low-density amorphous InGaZnO4 (4.75 g/cm³), Zn atom (neighbours O at 1.89, 1.92, 2.00 and 2.05 Å; nearest metal Ga at 2.99 Å), defect-free, quenched sample 5; HSE06 ΔSCF on r²SCAN geometries (remark: not checked against measurements; a learned potential made the glass); core-level Zn 2p binding-energy shift (relative to its element's mean in the defect-free film): -0.20 eV